strained cells' stresses (r²SCAN+rVV10) predicts that ordered GeAs1.5P0.5 [Pmm2] (temperature: 900, bands: hse06, carriers: holes, doping: 19) has a longitudinal modulus, as AMSET was given it of 69 GPa.

strained cells' stresses (r²SCAN) predicts that the copper niobium molybdenum telluride CuNbMoTe4 [Pbcm] (temperature: 600, bands: hse06, carriers: holes, doping: 19) has a longitudinal modulus, as AMSET was given it of 111 GPa.